Computed values

We ran r2SCAN on monoclinic Sn₃Co₃Si in Cm (under biaxial strain of +1% in the (001) plane) and found that its calculated E_g is 0.00 eV. When monoclinic SnSi₇Ge₈ in Cm (under biaxial strain of -2.4% in the (100) plane) is calculated with GFN1-xTB (tight binding) (remark: doubtful: the gap is so narrow that the bands may be crossed or inverted), the calculated E_g is 0.07 eV. We ran PBE0@PBE on monoclinic SnGe₇S₂Se₆ in Pm and found that its calculated E_g is 1.63 eV. We ran HSE06@PBE on rhombohedral Ta₂LiKO₆ in R32 and found that its calculated E_g is 4.36 eV. We ran LAK on orthorhombic NbZrHf₂Si₄ in Pmm2 and found that its calculated E_g is 0.00 eV. We ran PBE+U+D3 on monoclinic AlInCu₂O₄ in C2/m (under biaxial strain of +1% in the (010) plane) and found that its calculated E_g is 1.00 eV. We ran HSE06 on monoclinic TaSbV₂O₁₀ in Pm and found that its calculated E_g is 2.84 eV. When tetragonal AlGa₂ScN₄ in P4̄2m is calculated with PBEsol, the calculated E_g is 2.36 eV.